Computed values

Task: estimate the r²SCAN+rVV10 result for Y4AuPTe2 (space group P2/m).
Answer: Y 4d projected DOS at the Fermi level (states/eV per Y atom) 0.89, Au 5d projected DOS at the Fermi level (states/eV per Au atom) 0.056, P 3p projected DOS at the Fermi level (states/eV per P atom) 0.080, Te 5s projected DOS at the Fermi level (states/eV per Te atom) 0.008 and Te 5p projected DOS at the Fermi level (states/eV per Te atom) 0.11

Task: estimate the r2SCAN result for In3La2Pt4 (space group #64).
Answer: La 5d projected DOS at the Fermi level (states/eV per La atom) 0.62, La 4f projected DOS at the Fermi level (states/eV per La atom) 0.078, Pt 5d projected DOS at the Fermi level (states/eV per Pt atom) 0.29, In 5s projected DOS at the Fermi level (states/eV per In atom) 0.047 and In 5p projected DOS at the Fermi level (states/eV per In atom) 0.43

Task: estimate the r2SCAN result for Mn4Pt15Zr (space group #123).
Answer: Zr 4d projected DOS at the Fermi level (states/eV per Zr atom) 0.31, Mn 3d projected DOS at the Fermi level (states/eV per Mn atom) 0.19 and Pt 5d projected DOS at the Fermi level (states/eV per Pt atom) 0.75

Task: estimate the r2SCAN result for Bi3GeRh4Sr2 (space group #115).
Answer: Sr 4d projected DOS at the Fermi level (states/eV per Sr atom) 0.43, Rh 4d projected DOS at the Fermi level (states/eV per Rh atom) 0.69, Ge 4s projected DOS at the Fermi level (states/eV per Ge atom) 0.039, Ge 4p projected DOS at the Fermi level (states/eV per Ge atom) 0.47, Bi 6s projected DOS at the Fermi level (states/eV per Bi atom) 0.033 and Bi 6p projected DOS at the Fermi level (states/eV per Bi atom) 0.42

Q: What does r2SCAN give for AuInLaMg (space group #216)?
A: The La 5d projected DOS at the Fermi level (states/eV per La atom) is 0.50, the La 4f projected DOS at the Fermi level (states/eV per La atom) is 0.099, the Au 5d projected DOS at the Fermi level (states/eV per Au atom) is 0.076, the In 5s projected DOS at the Fermi level (states/eV per In atom) is 0.027 and the In 5p projected DOS at the Fermi level (states/eV per In atom) is 0.51.

Q: What does r²SCAN+U give for BaMn3(BO3)4 (space group R32)?
A: The Ba 5d projected DOS at the Fermi level (states/eV per Ba atom) is 0.010, the Mn 3d projected DOS at the Fermi level (states/eV per Mn atom) is 0.40, the B 2p projected DOS at the Fermi level (states/eV per B atom) is 0.011 and the O 2p projected DOS at the Fermi level (states/eV per O atom) is 0.11.

Q: What does r2SCAN give for CoIr5Nb2 (space group #38)?
A: The Nb 4d projected DOS at the Fermi level (states/eV per Nb atom) is 0.23, the Co 3d projected DOS at the Fermi level (states/eV per Co atom) is 0.43 and the Ir 5d projected DOS at the Fermi level (states/eV per Ir atom) is 0.36.

Q: What does r2SCAN give for AmAgZnP2 (space group P3m1)?
A: The Am 6d projected DOS at the Fermi level (states/eV per Am atom) is 0.20, the Am 5f projected DOS at the Fermi level (states/eV per Am atom) is 1.31, the Ag 4d projected DOS at the Fermi level (states/eV per Ag atom) is 0.11, the Zn 3d projected DOS at the Fermi level (states/eV per Zn atom) is 0.008 and the P 3p projected DOS at the Fermi level (states/eV per P atom) is 0.31.

Q: What does r2SCAN give for B33 HfPt (space group #63)?
A: The Hf 5d projected DOS at the Fermi level (states/eV per Hf atom) is 0.48 and the Pt 5d projected DOS at the Fermi level (states/eV per Pt atom) is 0.095.

Task: estimate the r2SCAN result for MnPd7 (space group #225).
Answer: Mn 3d projected DOS at the Fermi level (states/eV per Mn atom) 0.085 and Pd 4d projected DOS at the Fermi level (states/eV per Pd atom) 1.13

Q: What does r2SCAN give for As2Pd3Pt (space group #36)?
A: The Pd 4d projected DOS at the Fermi level (states/eV per Pd atom) is 0.22, the Pt 5d projected DOS at the Fermi level (states/eV per Pt atom) is 0.25, the As 4s projected DOS at the Fermi level (states/eV per As atom) is 0.056 and the As 4p projected DOS at the Fermi level (states/eV per As atom) is 0.34.

Q: What does r2SCAN give for Ba2AcRhO6 (space group C2/m)?
A: The Ba 5d projected DOS at the Fermi level (states/eV per Ba atom) is 0.057, the Rh 4d projected DOS at the Fermi level (states/eV per Rh atom) is 1.62, the Ac 6d projected DOS at the Fermi level (states/eV per Ac atom) is 0.088, the Ac 5f projected DOS at the Fermi level (states/eV per Ac atom) is 0.045 and the O 2p projected DOS at the Fermi level (states/eV per O atom) is 0.20.

Q: What does r2SCAN give for ZrFe3Si2 (space group C2/m)?
A: The Zr 4d projected DOS at the Fermi level (states/eV per Zr atom) is 0.52, the Fe 3d projected DOS at the Fermi level (states/eV per Fe atom) is 0.44 and the Si 3p projected DOS at the Fermi level (states/eV per Si atom) is 0.16.

Q: What does r2SCAN give for CuPTa2 (space group #11)?
A: The Ta 5d projected DOS at the Fermi level (states/eV per Ta atom) is 0.44, the Cu 3d projected DOS at the Fermi level (states/eV per Cu atom) is 0.071 and the P 3p projected DOS at the Fermi level (states/eV per P atom) is 0.032.

Q: What does r²SCAN+rVV10 give for LaY2Te3 (space group P-3m1)?
A: The La 5d projected DOS at the Fermi level (states/eV per La atom) is 0.93, the La 4f projected DOS at the Fermi level (states/eV per La atom) is 0.25, the Y 4d projected DOS at the Fermi level (states/eV per Y atom) is 0.90, the Te 5s projected DOS at the Fermi level (states/eV per Te atom) is 0.008 and the Te 5p projected DOS at the Fermi level (states/eV per Te atom) is 0.075.

Task: estimate the r2SCAN result for Ba4SrZn (space group P4/mmm).
Answer: Ba 5d projected DOS at the Fermi level (states/eV per Ba atom) 0.66, Sr 4d projected DOS at the Fermi level (states/eV per Sr atom) 0.28 and Zn 3d projected DOS at the Fermi level (states/eV per Zn atom) 0.005